Task: estimate the GW (G0W0 from PBE) result for alpha-B.
Answer: calculated Eg 1.90 eV
Measurements on B (phase not stated) find a band gap of 1.5 eV (approximate).

Q: What does r²SCAN give for BaCrNbO6Pb (F-43m) (remark: doubtful)?
A: The calculated Eg is 1.69 eV.

Q: What does vdW-DF2 give for Sb2SnTe4 (R-3m) (uniaxial strain ∥ [11-20]: -2.4%) (remark: doubtful: the gap is so narrow that the bands may be crossed or inverted)?
A: The calculated Eg is 0.13 eV.

Task: estimate the PBE result for GeO7Sc2Si (Cm) (at the lattice parameters of In2GeSiO7).
Answer: calculated Eg 4.10 eV

Q: What does WC give for Co3F8Zn (P2/m) (uniaxial strain ∥ [010]: +1.5%)?
A: The calculated Eg is 0.37 eV.

Q: What does LDA (VWN) give for a freestanding sheet of GaInSe2?
A: The calculated Eg is 1.53 eV.

Task: estimate the TPSS result for CaO6PbSn2 (P4/mmm).
Answer: calculated Eg 1.90 eV

Q: What does PBEsol give for BiNbO10Ta2 (Pm)?
A: The calculated Eg is 0.00 eV.